We ran TASK on interstitial O near the interface of monoclinic HfO2(001) on amorphous SiO2 (2.2 Å into the monoclinic HfO2 from interface 1, bonded to 2 Hf + 1 O at charge +2, bonded to 2 Hf + 1 Si at charge -2) (remark: one site in one model; a metastable level in HSE06; the defect moves or rebonds away from this site; not converged with the cell's size; its depth differs with its charge; the same calculation in HSE06 missed its lab check) and found that its transition level above valence band of monoclinic HfO2 (0/-1) is 0.87 eV and its transition level above valence band of monoclinic HfO2 (-1/-2) is 1.03 eV.